hexagonal SiC (4H, P6₃mc) with 3.0×10²¹ N atoms/cm³ occupying 6.25% of the Si positions, periodic array of neutral dopants, site beside 4 C (quasi-cubic), at the undoped r2SCAN lattice, site symmetry m, no spin-orbit coupling by HSE06 on r²SCAN geometries (remark: not checked against measurements; another form is close in energy, and other methods may prefer it; the valence band edge is ill-defined) → calculated mean energy of the minority-spin N p level in the gap (above the valence band edge) 2.24 eV, calculated bottom of the minority-spin N p level in the gap (above the valence band edge) 2.18 eV, calculated top of the minority-spin N p level in the gap (above the valence band edge) 2.36 eV, filling of the minority-spin N p level in the gap 0.0 %, share on N of the minority-spin N p level in the gap 40 %
hexagonal SiC (4H, P6₃mc) with 1.0×10²¹ N atoms/cm³ occupying 2.08% of the Si positions, periodic array of neutral dopants, site beside 4 C (hexagonal), at the undoped r2SCAN lattice, site symmetry 3m, no spin-orbit coupling by LAK on r²SCAN geometries (remark: not checked against measurements; another form is close in energy, and other methods may prefer it) → calculated mean energy of the minority-spin N p level in the gap (above the valence band edge) 2.45 eV, calculated bottom of the minority-spin N p level in the gap (above the valence band edge) 2.42 eV, calculated top of the minority-spin N p level in the gap (above the valence band edge) 2.49 eV, filling of the minority-spin N p level in the gap 0.0 %, share on N of the minority-spin N p level in the gap 28 %